First-principles data

RPBE predicts that a single Cu adatom on one layer of pseudomorphic Ni on Cu(100) (remark: the same calculation in r2SCAN+rVV10 missed its lab check on metal adatoms; the added element's arrangement is assumed) has an adsorption energy from the free atom (negative if bound) of -2.909 eV.

DFT-PBEsol predicts that a single Mo adatom on Ru(0001) with W in a quarter of its top layer (remark: the same calculation in r2SCAN+rVV10 missed its lab check on metal adatoms; the added element's arrangement is assumed) has an adsorption energy from the free atom (negative if bound) of -6.264 eV.

r²SCAN+rVV10 gives a single Ru adatom on Mo(110) with Al in a quarter of its top layer (remark: this method missed its lab check on metal adatoms; the added element's arrangement is assumed) an adsorption energy from the free atom (negative if bound) of -5.911 eV.